Formula & Method & Remark & Result \\
\hline
elementary step CH$_{2}$CCHC(CH$_{2}$)OH* + * → CH$_{2}$CCHC(CH$_{2}$)O* + H* on Mo(111) & optB88-vdW//rev-vdW-DF2 & the same calculation in rev-vdW-DF2 missed its lab check & activation barrier from the adsorbed reactant 0.18 eV; energy of the transition state relative to the gas-phase reactant -3.60 eV \\
splitting of surface-bound ZnF into adsorbed zinc and fluorine atoms on Ru(0001) & RPBE//rev-vdW-DF2 & - & activation barrier from the adsorbed reactant 0.66 eV \\